Formula, Case, Functional, Remark, Magnetisation integrated within the SO2 group's atomic spheres at t = 20.04 fs [μ_B], Magnetisation integrated within the SO2 group's atomic spheres at t = 44.04 fs [μ_B], Magnetisation integrated within the SO2 group's atomic spheres at t = 80.04 fs [μ_B], Magnetisation integrated within the SO2 group's atomic spheres at t = 266.04 fs [μ_B], Magnetisation integrated within the SO2 group's atomic spheres at t = 401.03 fs [μ_B], Magnetisation integrated within the SO2 group's atomic spheres at t = 452.03 fs [μ_B]
"monolayer of MoS2, then modified (S replaced by 2 O: 2.9 per nm²)", "recoil ejection of SO2 from the surface, kick along the outward normal to the group SO2 as a whole with ligands that it shared with its neighbours, which has 1 S-O and 1 O-Mo bonds to the surface and whose S lies 0.87 Å below the highest atom, 1.40 nm² cell at 0 K, one trajectory after a recoil of 2.577 eV", r2SCAN molecular dynamics, "may be off, as the trajectory didn't conserve energy well", 0.02, 0.01, 0.13, 0.58, 0.00, 0.00